First-principles data

Lu₄InGaN₂ (P6̄m2, No. 187), at the lattice parameters of Y₄InGaN₂ | MS0 | D(E) averaged from about 0.2 eV below to about 0.2 eV above EF 0.482 states/eV per atom
PbSiGe₂ (Pmm2, No. 25) | TASK | D(E) averaged from about 0.2 eV below to about 0.2 eV above EF 0.029 states/eV per atom
MoCrPt₆ (P4/mmm, No. 123), (100) biaxial strain, ε = +1% | BEEF-vdW | D(E) averaged from about 0.2 eV below to about 0.2 eV above EF 0.877 states/eV per atom | spin polarization ratio near the Fermi energy 47.01 % | largest on-site spin moment 3.240 Bohr magnetons
B2 CoFe, under uniaxial strain of +0.8% in the [001] direction | HSE06 | D(E) averaged from about 0.2 eV below to about 0.2 eV above EF 0.160 states/eV per atom | spin polarization ratio near the Fermi energy 46.34 % | largest on-site spin moment 3.290 Bohr magnetons; vs expt.: unstrained CoFe (Pm-3m): ordered moment = 2.9 μB (for Fe)